Within r2SCAN+rVV10, Al(Hf) substitutional point defect at the 180° domain wall with (010) wall plane in FE orthorhombic Pca2_1 Hf0.5Zr0.5O2 (with the tetragonal pattern reversed and the polar layers in register, which is locally Pbca, cations ordered in planes that alternate along c, charge -1, defect at (0, 0, 0) of the non-polar parent's cell, one defect per 53 Å² of wall) (remark: not checked against measurements; uncorrected for its images' field, which can attract the wall) is found to have a defect-to-DW binding energy (positive means attraction) of 0.015 eV and an absolute energy difference between the two domains of 0.003 eV.